Calculated properties

r²SCAN gives trigonal CoCuSbP (space group #156) (+2% biaxial strain in the (11-20) plane) a density of states within about 0.2 eV of the Fermi level of 0.491 states/eV per atom, a mean Fermi velocity of 5.346 10⁵ m/s, an energy relative to the unstrained cell of 5.888 meV/atom and a mean in-plane stress, positive in tension of 2.949 GPa. LDA predicts that hexagonal ordered In0.25Ga0.25Al0.5N (space group #187) (at 4 GPa) has a hole mass (harmonic mean over directions) of 0.578 m_e. PBE predicts that tetragonal B4Sb2AsP (space group #111) has a formation energy of 0.18 eV per atom. PBE predicts that rhombohedral CaSc2NbO6 (space group #155) (at 6 GPa) has a change in volume of -4.898 %. RPBE gives rhombohedral Ni4FeRu3 (space group #166) (at 5 GPa) a volume of 12.2 Å³ per atom. MACE-MPA-0 (machine-learned potential) gives monoclinic ordered Sn0.5Si0.5O2 (space group #3) (+1.6% biaxial strain in the (100) plane, other dimensions held) an energy relative to the unstrained cell of 1.722 meV/atom and a mean in-plane stress, positive in tension of 1.133 GPa. PBEsol gives monoclinic TaNbSe5 (space group #6) a density of states within about 0.2 eV of the Fermi level of 0.615 states/eV per atom. GFN1-xTB (tight binding) predicts that rhombohedral GeSi3C (space group #160) has an elastic constant C33 of 215.6 GPa and an elastic constant C44 of 40.04 GPa. rigid-ion Morse (force field) gives orthorhombic ordered Li4Si0.5Ge0.5O4 (space group #38) (+0.5% uniaxial strain along [010]) a volume of 9.5 Å³ per atom. SevenNet-0+D3(BJ) (machine-learned potential) gives tetragonal ordered Cd0.5Hg0.5Te (space group #115) (+2% biaxial strain in the (100) plane) (remark: without LO-TO splitting) a highest zone-center phonon of 143 cm⁻¹. PET-OMat-S (machine-learned potential) predicts that cubic ordered In0.75Ga0.25P (space group #215) has a formation energy of -0.27 eV per atom. r²SCAN+rVV10 predicts that monoclinic ordered GeS0.25Se0.5Te0.25 (space group #6) has a hole mass (harmonic mean over directions) of 0.434 m_e. PBE predicts that rhombohedral ordered Ga0.2Al0.8P0.2As0.8 (space group #160) (remark: doubtful) has a mean electronic relative permittivity of 9.911 and a long-wavelength refractive index (mean over directions) of 3.148. PBE+D3(BJ) gives trigonal Hf2TiS6 (space group #164) a volume of 20.4 Å³ per atom. r²SCAN gives a two-dimensional (2D) nanosheet of PbSb2Te4 an electron affinity of 4.17 eV. r²SCAN predicts that orthorhombic Pd3Nb2Se8 (space group #55) (remark: doubtful) has an electron effective mass of 0.60 electron masses.